DFT results

| Crystal | Space group | Case | Method | Remark | ΔEf [eV] |
|---|---|---|---|---|---|
| beta-Ge3N4 | P63/m | neutral N interstitial, 28-atom cell, Ge-rich | DFT-PBE | doubtful: it includes the strain energy of another functional's geometry | 4.4 |
| SnMo3S8 | P-6m2 | neutral S vacancy (site 3 of 4), 36-atom cell, from the pure elements | PBE+D3(BJ) | - | 3.5 |